DFT results

Calculations on neutral Mg on the Zn site (MgZn) (site 3 of 3) in ordered Mg0.4Zn0.6S (No. 8) (30-atom simulation cell) with DFT (r2SCAN) yield a mean radial shift ⟨Δr⟩ of the defect's first neighbours (negative if inward) of 0.079 angstrom and a greatest distance moved by any host atom of 0.083 angstrom. Calculations on a neutral Se vacancy (site 1 of 3) in nevskite (BiSe) (P-3m1) (36-atom cell) with PBE+D3(BJ) yield a mean radial shift ⟨Δr⟩ of the defect's first neighbours (negative if inward) of -0.253 angstrom and a greatest distance moved by any host atom of 0.254 angstrom. With r2SCAN+D3(BJ), we obtain for a neutral Se-site vacancy (VSe) (3-fold site) in ordered Sb2Se1.5Te1.5 (No. 2) (30-atom simulation cell) a mean radial shift ⟨Δr⟩ of the defect's first neighbours (negative if inward) of -0.155 angstrom and a greatest distance moved by any host atom of 0.509 angstrom. With DFT (PBEsol), we obtain for a neutral As-site vacancy (VAs) (site 4 of 6) in Ga5BAs6 (No. 156) (48-atom simulation cell) a mean radial shift ⟨Δr⟩ of the defect's first neighbours (negative if inward) of 0.866 angstrom and a greatest distance moved by any host atom of 1.167 angstrom. With DFT (PBE), we obtain for neutral Bi on the Ga site (BiGa) (site 1 of 2) in Ga2BiLaO6 (No. 146) (30-atom simulation cell) a mean radial shift ⟨Δr⟩ of the defect's first neighbours (negative if inward) of 0.173 angstrom and a greatest distance moved by any host atom of 0.998 angstrom. With PBE+D3(BJ), we obtain for neutral W on the Mo site (WMo) in ordered W0.5Mo0.5S2 (No. 164) (48-atom simulation cell) a mean radial shift ⟨Δr⟩ of the defect's first neighbours (negative if inward) of 0.002 angstrom and a greatest distance moved by any host atom of 0.005 angstrom. Calculations on a neutral Hf-on-Zr antisite in HfZrC2 (R-3m) (28-atom cell) with DFT (PBEsol) yield a mean radial shift ⟨Δr⟩ of the defect's first neighbours (negative if inward) of -0.014 angstrom and a greatest distance moved by any host atom of 0.014 angstrom. Calculations on a neutral Ta-on-Zr antisite in ZrTa2C3 (P-3m1) (24-atom cell) with DFT (PBEsol) yield a mean radial shift ⟨Δr⟩ of the defect's first neighbours (negative if inward) of -0.047 angstrom and a greatest distance moved by any host atom of 0.047 angstrom.